SbInSe$_{2}$Te in R3m, no. 160 was studied in PBE+D3(BJ), where its volume equals 27 Å³ per atom.